InGaZnO4 quenched into the amorphous state at 3 K ps⁻¹, O atom (bonded to 2 In and 1 Ga; to 1 In, 1 Ga and 1 Zn without the defect; 2.98 Å from the defect) at an O vacancy holding one H (charge +1; as H on metal; the missing O was bonded to 2 In and 1 Zn; nearest metals Zn at 2.1 Å, In at 2.1 Å, In at 2.1 Å, Ga at 3.0 Å and Zn at 3.5 Å) by DFT (r2SCAN) (remark: not checked against measurements; a learned potential made the glass; without the cell's charged background, about 0.2 eV higher per unit of positive charge; with the core hole its sign may differ) => O 1s XPS binding energy shift (initial-state approximation) referenced to the mean of all O sites in the defect-free film 0.15 eV, initial-state O 1s core-level shift (CLS) from the same atom's binding energy in the pristine structure 0.25 eV